r2SCAN+U+rVV10 run on Al2VBr8 (space group C2/c) finished: distance to the convex hull = 0.0 meV atom⁻¹, ρ = 3.76 g/cc
r2SCAN meta-GGA run on YMg₃Cu₈ (space group R3m) finished: g(EF) = 0.51 per eV per atom
r2SCAN+rVV10 run on AgMgTe₂ (space group Amm2) finished: color coordinate L* = 56, color coordinate a* = 17, b* = 10, C* = 20
r2SCAN meta-GGA run on B27 HfB finished: intensity reflection coefficient at 450 nm = 42 %, intensity reflection coefficient at 550 nm = 42 %, intensity reflection coefficient at 633 nm = 42 %, intensity reflection coefficient at 650 nm = 42 %
r2SCAN meta-GGA run on Sc4NiRh2Au (space group R-3m) finished: mean interband ε″ (800–2500 nm) = 15
r2SCAN meta-GGA run on HoGa (space group Cmcm) finished: Ga–Ga nearest-neighbor distance = 2.58 angstrom, minimum holmium–gallium bond distance d_min = 3.02 angstrom
r2SCAN meta-GGA run on Y₄Au₁₀Cd₃ (space group Cmce) finished: mean Bader charge on yttrium atoms = 1.85 e, mean Bader charge on gold atoms = -0.86 e, mean Bader charge on cadmium atoms = 0.42 e
r2SCAN shifted to the HSE06 gap run on AuIrS2 (space group P2/c) finished: computed absorption onset energy minus bandgap = 0.04 eV, E_onset (direct absorption, α = 10/μm) = 2.16 eV, α_dir(589 nm) = 8.1 per μm, maximum theoretical PV efficiency for a 0.5-micrometer-thick absorber (direct absorption only) = 30.1 %
r2SCAN meta-GGA run on CaMgZnIn (space group F4̄3m) finished: occupation n_3d per Zn atom = 10, occupied Zn 3d band centre relative to EF = -7.42 eV, occupation n_5s per In atom = 1.6, occupied In 5s band centre relative to EF = -5.65 eV, occupation n_5p per In atom = 3.6, occupied In 5p band centre relative to EF = -2.01 eV
r2SCAN+U run on InCrTaO₆ (space group P4₂nm) finished: G-modulus = 77.0 GPa, Young modulus = 207 GPa, transverse contraction ratio = 0.34, ρ = 7.25 g/cc, bulk modulus of elasticity = 216 GPa, Ranganathan–Ostoja-Starzewski anisotropy index = 2.1
r2SCAN shifted to the HSE06 gap run on PtSnTe (space group Pca2₁) finished: computed absorption onset energy minus bandgap = 0.38 eV, E_onset (direct absorption, α = 10/μm) = 1.12 eV, α_dir(589 nm) = 50 per μm, maximum theoretical PV efficiency for a 0.5-micrometer-thick absorber (direct absorption only) = 0.7 %
GW (G₀W₀@r2SCAN) run on ordered Hf₀.₈₇₅Zr₀.₁₂₅O₂ (space group P1) finished: computed electronic band gap = 6.3 eV
r2SCAN meta-GGA run on RhPd₃Sn₂ (space group Pmc2₁) finished: mean Bader charge on rhodium atoms = -0.43 e, mean Bader charge on palladium atoms = -0.38 e, mean Bader charge on tin atoms = 0.79 e
r2SCAN meta-GGA run on Hf₅Ga₂Sb (space group I4/mcm) finished: minimum hafnium–gallium bond distance d_min = 2.78 angstrom, minimum hafnium–antimony bond distance d_min = 2.97 angstrom
r2SCAN+U run on MnV₂O₆ (space group C2/m) finished: occupation n_3d per Mn atom = 5.1, Mn 3d-band center vs. VBM (occupied states) = -2.52 eV, occupation n_3d per V atom = 2.9, V 3d-band center vs. VBM (occupied states) = -4.41 eV, occupation n_2p per O atom = 4.8, O 2p-band center vs. VBM (occupied states) = -3.58 eV
r2SCAN+rVV10 run on Cs₂MgPo₂ (space group Ibam) finished: CBM effective mass = 0.22 m₀
r2SCAN+U run on V₂O₃F₃ (space group P1) finished: E_form = -2.7 eV atom⁻¹
r2SCAN meta-GGA run on Ti₃Co₂Pt (space group P4/mmm) finished: interband imaginary permittivity ε″ at 3 eV = 23, interband imaginary permittivity ε″ at 5 eV = 11
r2SCAN+rVV10 run on C₇H₃AgN₂O₆ (space group P2₁/c) finished: mean Bader basin volume V_Bader of Ag = 19.4 Å³, mean Bader basin volume V_Bader of C = 9.0 Å³, mean Bader basin volume V_Bader of O = 14.4 Å³, mean Bader basin volume V_Bader of N = 6.6 Å³, mean Bader basin volume V_Bader of H = 4.3 Å³
r2SCAN meta-GGA run on In₅Te (space group Cmmm) finished: ρ = 6.85 g/cc
r2SCAN + SOC run on C₂₄H₃₇AuCl₄O₁₀ (space group P1̄) finished: spin-orbit-induced spin splitting in the valence band = 0.00 meV, valence-band linear Rashba/Dresselhaus spin-splitting coefficient = 0.00 eV Å, conduction-band spin splitting = 0.00 meV, spin-splitting coefficient αCB = 0.00 eV Å
r2SCAN+rVV10 run on Cs₃HTe (space group Pm3̄m) finished: CBM effective mass = 0.45 m₀
r2SCAN+rVV10 run on C7H14AgF3O3S4Si (space group P21) finished: occupation n_2p per C atom = 3.1, C 2p-band center vs. VBM (occupied states) = -5.23 eV, occupation n_2p per O atom = 4.8, O 2p-band center vs. VBM (occupied states) = -4.19 eV, occupation n_3p per S atom = 3.3, S 3p-band center vs. VBM (occupied states) = -3.99 eV
r2SCAN meta-GGA run on MnRh₃In₂ (space group Cmmm) finished: mean Bader basin volume V_Bader of Mn = 11.0 Å³, mean Bader basin volume V_Bader of Rh = 17.9 Å³, mean Bader basin volume V_Bader of In = 14.6 Å³